Calculated properties

Crystal  Space group  System  Method  Remark  Result
Fe2Ca2O4BrCl  Cm  -  DFT-r2SCAN  -  average distance from Cl to its 4 nearest neighbors 2.969 Å; average distance from Br to its 4 nearest neighbors 2.984 Å
PbNiK2N6O12  Fm-3  neutral potassium monovacancy, relative to the pure elements, supercell of 44 atoms  r2SCAN+rVV10  -  formation energy 4.06 eV
CdAgLiGeSe3Te  P1  -  DFT-r2SCAN  -  calculated bandgap 0.89 eV
Sc6Mg2N  Fm-3m  neutral nitrogen monovacancy, relative to the pure elements, supercell of 36 atoms  DFT-PBEsol  -  formation energy 4.65 eV
PdIrLa4Te2  P2/m  neutral tellurium antisite on the iridium site, relative to the pure elements, supercell of 32 atoms  vdW-DF3-opt2  doubtful: it includes the strain energy of another functional's geometry  formation energy -1.70 eV
HfMnAs2  P-3m1  -  DFT-r2SCAN  -  mean density of states in a window of roughly ±0.4 eV centred on E_F 0.320 states/eV per atom; DOS spin polarization near E_F 1.70 %; shear modulus (VRH average) 60.25 GPa; Hill Young's modulus E_H 146.9 GPa; elastic stiffness constant C11 159.5 GPa; elastic stiffness constant C12 50.66 GPa
AlAu4Ag4  Cm  -  DFT-r2SCAN  -  a-axis lattice constant 12.14 Å; unit cell dimension b 4.147 Å; cell length c 8.616 Å; mass density 13.45 g/cc; ⟨d_NN⟩ 2.801 Å; conventional unit cell angle β 134.8 deg
InIr4Y5  P4/mmm  -  DFT-r2SCAN  -  mean density of states in a window of roughly ±0.4 eV centred on E_F 0.444 states/eV per atom
Sn4Rh3InSr2  P-4m2  neutral indium antisite on the tin site (site 2 of 3), relative to the pure elements, supercell of 30 atoms  DFT-PBEsol  -  formation energy 0.43 eV
MgRh6Si4  P-6m2  neutral Si-on-Rh antisite (5-fold site), 33-atom cell  DFT-r2SCAN  -  average displacement of first-nearest-neighbor atoms away from the defect site 0.161 Å; maximum host-atom displacement 0.251 Å
Co2AgAl  P-6m2  (11-20) surface, 8.0 Å film  HISS  -  work function Φ 4.28 eV
CdTaNbO6  Cm  -  MACE-MPA-0 (machine-learned potential)  -  shear modulus (VRH average) 43.10 GPa; Hill Young's modulus E_H 113.3 GPa; highest phonon frequency at q = 0 for the cell used in the calculation 812.7 1/cm; enthalpy of mixing ΔH_mix from the C2/m end members CdTa2O6 and CdNb2O6 -0.753 meV/atom; VRH Poisson's ratio 0.314; polycrystalline P-wave velocity 4.993 km/s